DFT results

With DFT-PBEsol, we obtain for monoclinic InIrBa<sub>2</sub>O<sub>6</sub> [No. 12] a mean distance from the Ba site to its 5 nearest neighbours of 2.791 Å.